DFT results

triclinic BiMnO(AsO4) [P-1] by r2SCAN+U → calculated bandgap 2.73 eV
tetragonal NaYMg30O32 [P4/mmm] by r2SCAN → incompressibility 162 GPa